PBEsol predicts that Cs3TlF4 (R3m) has a hole mass (harmonic mean over directions) of 1.186 m_e, a shear modulus (Hill average) of 8.66 GPa, a Young's modulus (Hill average) of 22.84 GPa, an elastic constant C11 of 33.66 GPa and an elastic constant C12 of 16.27 GPa.
SCAN gives GaAlB2As2P2 (Pm) (remark: doubtful: it includes the strain energy of another functional's geometry) an energy of mixing from GaAlB2P4 and GaAlB2As4 in the Pm structure of 10.36 meV/atom.
HSE12 predicts that NaGaAs (C2/m) has a calculated band gap of 0.85 eV.
LDA predicts that L12 Mn3Ge has a lowest optical phonon at the zone centre (negative if imaginary) of 174.7 cm⁻¹.
PBEsol gives InGaCdO4 (Imma) (remark: without LO-TO splitting) a top optical phonon of 627 cm⁻¹.
TPSS gives Rh2CdIn3 (Fmmm) a density of states within about 0.2 eV of the Fermi level of 0.481 states/eV per atom.
HSE06 predicts that ordered AlAs0.75Sb0.25 (Pmm2) (P = 3 GPa) has a calculated smallest direct gap of 1.442 eV.
HSE06 gives Sr2N2Cl (C2/c) ((001) in-plane biaxial strain of -3%) a calculated band gap of 0.00 eV.
PBEsol gives RbRhS2 (R3m) an elastic constant C13 of 40.83 GPa, an elastic constant C33 of 103.1 GPa, an elastic constant C44 of 31.87 GPa, a Poisson's ratio (Hill average) of 0.280, a longitudinal speed of sound in a polycrystal of 4.860 km/s and a transverse speed of sound in a polycrystal of 2.688 km/s.
DD-r2SCANH gives ilmenite MgTiO3 (under uniaxial strain of -4.5% in the [0001] direction) a calculated smallest direct gap of 5.944 eV. When unstrained MgTiO3 (geikielite, R-3) is measured, the band gap is 3.7 eV.
PBEsol gives CaCu2Si (R-3m) (remark: without LO-TO splitting) a top optical phonon of 346 cm⁻¹.
LDA predicts that half-Heusler ZrPdSn has an energy of formation of -0.88 eV per atom.
rev-vdW-DF2 gives AlSiS (R-3m) an energy of formation of -0.67 eV per atom.
PET-OMat-S (machine-learned potential) predicts that WVC2 (P-6) has a bulk modulus of 299 GPa.
PET-OMat-S (machine-learned potential) gives La2PtZnN (P4/mmm) an elastic constant C44 of 39.60 GPa, a Poisson's ratio (Hill average) of 0.306, a longitudinal speed of sound in a polycrystal of 4.022 km/s, a transverse speed of sound in a polycrystal of 2.128 km/s and an elastic Debye temperature of 256.8 K.
TM gives Ag2RuBr6 (R-3) a net moment of 0.22 μB per atom.